Simulation summary

According to MACE-MPA-0 (machine-learned potential), Cs<sub>3</sub>RbNa<sub>2</sub>As<sub>2</sub> (P3m1) has a compression modulus of 8 GPa.
According to hybrid DFT (HSE06), NbVMo8Si6 (C2) has a N(E) within ~0.4 eV of E<sub>F</sub> of 0.478 states/eV per atom.
According to DFT-PBEsol, a (010) slab of ordered Cd<sub>0.2</sub>Hg<sub>0.8</sub>Te (Imm2) (11.5 Å thick) has an ionisation energy of 4.92 eV.
At the DFT (LDA) level, a Se dopant on a Cl site (Se<sub>Cl</sub>) in ThNCl (P4/nmm) (site fraction 1/16) (remark: doubtful) shows a M<sub>tot</sub> per cell of 0.006 μB and a maximum local spin moment of 0.000 μB.
At the PBEsol+SOC level, a P dopant on an O site (P<sub>O</sub>) (next to 2 Ca, 1 La and 1 Nb) in Ca<sub>2</sub>LaNbO<sub>6</sub> (R3) (site fraction 1/18) shows a M<sub>tot</sub> per cell of 1 μB, a maximum local spin moment of 0.302 μB and a highest atom-resolved orbital moment m<sub>L</sub> in absolute value of 0.003 μB.
At the PET-OMat-S (machine-learned potential) level, Ir substituting for Pt in L12 Pt3Ag (Pm-3m) (1 in 24) shows an energy of substitution of 0.69 eV.
At the DFT (r2SCAN) level, a Mo dopant on a Ti site (Mo<sub>Ti</sub>) in TiTaSn<sub>4</sub> (I4/mcm) (site fraction 1/4) shows an energy of substitution of 1.21 eV.
According to DFT-PBEsol, a (110) slab of ordered Zr<sub>0.2</sub>Ti<sub>0.8</sub>Fe (P4/mmm) (4.2 Å thick) has a N(E) within ~0.2 eV of E<sub>F</sub> of 1.360 states/eV per atom, a spin polarisation near the Fermi level of -39.53 % and a maximum local spin moment of 1.260 μB.
At the HSE12s level, the (0001) surface of RhCu2 (P-3m1) (12.5 Å film) shows a N(E) within ~0.2 eV of E<sub>F</sub> of 0.406 states/eV per atom.
At the hybrid DFT (HSE06) level, a (010) slab of Cd<sub>4</sub>ZnSeTe<sub>4</sub> (Cm) (4.5 Å thick) shows a mean nearest-neighbor separation of 2.626 angstrom, a slab thickness d between the centres of the outermost atoms of 3.128 angstrom and a min. internuclear distance of 2.417 angstrom.
At the DFT (r2SCAN) level, Au<sub>8</sub>ZnAl<sub>2</sub> (P-1) shows a formation energy per atom of -0.23 eV/atom.
According to mBEEF, an isolated sheet of MoVTe<sub>4</sub> (Cm) (1 monolayer) (remark: doubtful) has a WF of 5.10 eV.
According to DFT-PBEsol, NaTl2CrCl6 (P-3m1) has a total magnetic moment per atom of 0.30 μB per atom.
At the WC level, a (100) slab of Cs<sub>2</sub>PdH<sub>4</sub> (P4<sub>2</sub>/mnm) (12.2 Å thick) shows an E<sub>surf</sub> of 0.19 J/m^2.
At the MS0 level, HfVGe (P4/nmm) (remark: doubtful: it includes the strain energy of another functional's geometry) shows a formation energy per atom of -0.70 eV/atom.
According to r2SCAN+D3(BJ), a P dopant on a Se site (P<sub>Se</sub>) (site 7 of 7) in HfZr<sub>4</sub>Se<sub>7</sub>Te<sub>3</sub> (P3m1) (site fraction 1/21) has a length of lattice vector a of 3.829 angstrom, a c lattice constant of 31.62 angstrom, a mean dopant-site bond length (CN = 3) of 2.554 angstrom and a lattice volume change on a per-atom basis of -1.018 %.
According to MACE-MPA-0 (machine-learned potential), Co substituting for Bi in rhombohedral Bi2Se3 (R-3m) (1 in 14) (remark: doubtful: it includes the strain energy of another functional's geometry) has an energy of substitution of 1.64 eV.
According to hybrid DFT (HSE06), a (001) slab of Ti<sub>2</sub>NbGe<sub>6</sub> (C222) (13.5 Å thick) has a WF of 4.16 eV.
According to r2SCAN+D3(BJ), HfZrTaTe<sub>6</sub> (Cm) has a cell volume per atom of 30.1 A^3/atom.
According to DFT-PBEsol, a (110) slab of Sc<sub>3</sub>Te<sub>2</sub>Se<sub>2</sub> (C2/m) (3.7 Å thick) has an E<sub>surf</sub> of 0.70 J/m^2.
At the DFT-PBEsol level, a Zn dopant on a Cr site (Zn<sub>Cr</sub>) in C11b Cr<sub>2</sub>Al (site fraction 1/18) shows a N(E) within ~0.4 eV of E<sub>F</sub> of 0.745 states/eV per atom.
According to rVV10, Bi substituting for Te (site 1 of 4) in In7GaTe4Se4 (Pm) (1 in 8) (remark: doubtful: the moment doesn't fit the electron count, so bands are partly filled on this k-mesh) has a M<sub>tot</sub> per cell of 0.551 μB and a maximum local spin moment of 0.142 μB.
According to hybrid DFT (HSE06), a (010) film of MgHgS2 (about 9 Å thick (on the ordered crystal's own axes), with Pb for the outermost Hg) has a calculated bandgap of 2.30 eV.
At the hybrid DFT (HSE06) level, LaPd<sub>2</sub>Al<sub>2</sub> (P4/nmm) shows a N(E) within ~0.4 eV of E<sub>F</sub> of 0.595 states/eV per atom.
At the DFT (LDA) level, neutral antisite Ga on the In sublattice (Ga<sub>In</sub>) in InGa<sub>3</sub>P<sub>3</sub>Sb (Pm) (32-atom supercell, referenced to the pure elements) (remark: doubtful: it includes the strain energy of another functional's geometry) shows a defect formation enthalpy ΔH<sub>f</sub> of -0.26 eV.
According to DFT-PBEsol, K<sub>6</sub>Pt<sub>3</sub>Ge<sub>2</sub>C<sub>16</sub>N<sub>18</sub> (P1) (dopants far apart) has a binding energy E<sub>b</sub> of the defect pair (negative for attraction) of -0.909 eV.
At the DFT (LDA) level, the (110) surface of Co2NiAl3 (P4/mmm) (8.0 Å film) (remark: doubtful: it includes the strain energy of another functional's geometry) shows an E<sub>surf</sub> of 2.31 J/m^2.
At the hybrid DFT (HSE06) level, Pb<sub>3</sub>Sn<sub>2</sub>S<sub>5</sub> (C2/m) shows a cell volume per atom of 25.7 A^3/atom.
According to DFT (r2SCAN), Mn substituting for Nb in Nb3Ir (Pm-3n) (1 in 24) has a N(E) within ~0.4 eV of E<sub>F</sub> of 0.678 states/eV per atom, a spin polarisation near the Fermi level of 3.58 % and a maximum local spin moment of 3.434 μB.
At the MACE-MPA-0 (machine-learned potential) level, the (100) surface of Ga2BAs3 (I-4m2) (5.6 Å film) shows an E<sub>surf</sub> of 0.51 J/m^2.
At the r2SCAN50 level, AgZn<sub>2</sub>GaSe<sub>4</sub> (Pm) shows a calculated widest DOS gap near the Fermi level E<sub>F</sub> of 3.057 eV and a calculated gap between the highest occupied and lowest unoccupied levels of 3.057 eV.
According to DFT-PBEsol, neutral antisite Ti on the Nb sublattice (Ti<sub>Nb</sub>) (next to 8 Nb) in TiTa<sub>2</sub>Nb<sub>5</sub> (I4/mmm) (calculated in a cell of 32 atoms) has a N(E) within ~0.4 eV of E<sub>F</sub> of 1.518 states/eV per atom.